First-principles data

| Crystal | Space group | Case | Theory | Remark | Result |
|---|---|---|---|---|---|
| Ga3P2N | Cc | -2.4% uniaxial strain along [010], other dimensions held | SevenNet-l3i5 (machine-learned potential) | - | energy relative to the unstrained cell 4.498 meV/atom; uniaxial stress, positive in tension -3.495 GPa |
| TiVO4 | Pc, no. 7 | +3% biaxial strain in the (010) plane, other dimensions held | PBEsol | doubtful | energy relative to the unstrained cell 22.04 meV/atom |
| PdNb2Te6 | - | sheet, +0.75% biaxial strain in its plane | PET-OMAD-S (machine-learned potential) | - | energy relative to the unstrained cell 0.757 meV/atom; mean in-plane stress, positive in tension 0.416 N/m |
| WS2 | P63/mmc, no. 194 | +2.4% biaxial strain in the (0001) plane | optB86b-vdW | - | energy relative to the unstrained cell 17.80 meV/atom; mean in-plane stress, positive in tension 6.495 GPa |
| Ba2AlTaO6 | P4/mmm, no. 123 | +2% biaxial strain in the (100) plane | PBEsol | - | energy relative to the unstrained cell 9.297 meV/atom; mean in-plane stress, positive in tension 5.912 GPa |
| SnSi5 | P3m1, no. 156 | +0.5% biaxial strain in the (0001) plane | LDA | - | energy relative to the unstrained cell 0.528 meV/atom; mean in-plane stress, positive in tension 0.864 GPa |
| Na2CO3 | C2/m | -1% biaxial strain in the (010) plane | PBEsol | - | energy relative to the unstrained cell 0.849 meV/atom; mean in-plane stress, positive in tension -0.936 GPa |
| Bi2Te | P-3m1, no. 164 | +0.75% biaxial strain in the (0001) plane | LDA | - | energy relative to the unstrained cell 0.545 meV/atom; mean in-plane stress, positive in tension 0.300 GPa |